Simulation summary

| Compound | Space group | Case | Theory | Remark | Defect formation energy [eV] |
|---|---|---|---|---|---|
| InGa5N6 | P3m1 | neutral N vacancy (site 1 of 6), 36-atom cell, from the pure elements | GGA-PBEsol | - | 3.11 |
| TiMoC | P3m1 | neutral Mo-on-Ti antisite, 27-atom cell, from the pure elements | PET-OMAD-S (machine-learned potential) | - | 1.02 |
| ordered Sn₀.₁₂₅Si₀.₈₇₅ | P4̄m2 | neutral antisite Sn on the Si sublattice (Sn_Si) (site 1 of 4), 32-atom cell, Si-rich | optB86b-vdW | doubtful: it includes the strain energy of another functional's geometry | -0.21 |
| LiPSe₂ | Cc | neutral vacancy on the Se sublattice (V_Se) (2-fold site), under +2.4% of biaxial strain in the (100) plane (on the ordered crystal's own axes), 32-atom cell, from the pure elements | PBEsol+D3(BJ) | doubtful: it includes the strain energy of another functional's geometry | 1.68 |
| β-Ge₃N₄ | - | neutral vacancy on the N sublattice (V_N) (site 1 of 2), 42-atom cell, Ge-rich | r²SCAN | doubtful: it includes the strain energy of another functional's geometry | 2.93 |
| ordered Sn₁.₅Ge₀.₅SiN₄ | Pm | neutral Li interstitial (Liᵢ), 28-atom cell, from the pure elements | PBE+D3 | doubtful: it includes the strain energy of another functional's geometry | -1.17 |
| TaWMoSi6 | Fmm2 | neutral Si vacancy (next to 3 Mo, 5 Si, 1 Ta and 1 W), 27-atom cell, from the pure elements | r²SCAN | - | 2.73 |
| WSeS | P6̄m2 | neutral antisite Se on the W sublattice (Se_W) (next to 6 Se), 24-atom cell, from the pure elements | DFT-LDA | doubtful: it includes the strain energy of another functional's geometry | 5.20 |
| Ga3Al3PSb5 | P3m1 | neutral Al vacancy (site 1 of 3), 36-atom cell, from the pure elements | r²SCAN | doubtful: it includes the strain energy of another functional's geometry | 2.39 |
| Ga₃SbAs₂ | P3m1 | neutral vacancy on the As sublattice (V_As) (site 1 of 4), 48-atom cell, from the pure elements | PET-OMat-S (machine-learned potential) | - | 2.77 |
| ordered Ge₀.₃₇₅Si₀.₆₂₅ | Amm2 | neutral Cu interstitial (Cuᵢ), under +1% of biaxial strain in the (100) plane ({110} on the underlying cubic axes), 32-atom cell, Ge-rich | GGA-PBEsol | - | 1.33 |
| InGaNAs | R3m | neutral Ga-on-In antisite, 28-atom cell, from the pure elements | RPBE | doubtful: it includes the strain energy of another functional's geometry | -0.23 |
| CdCaO2 | P-4m2 | neutral Li interstitial, 32-atom cell, from the pure elements | DFT-LDA | doubtful: it includes the strain energy of another functional's geometry | -1.59 |
| TiMoCo₆ | P6̄m2 | neutral vacancy on the Co sublattice (V_Co) (site 1 of 2), 24-atom cell, from the pure elements | GGA-PBE | - | 1.89 |
| GeBi₂Te₄ | R3̄m | neutral antisite Bi on the Te sublattice (Bi_Te) (3-fold site), 28-atom cell, from the pure elements | rVV10 | - | 0.69 |
| Mg₄CdZnO₆ | P2/m | neutral vacancy on the O sublattice (V_O) (site 2 of 4), 24-atom cell, from the pure elements | r²SCAN | - | 4.77 |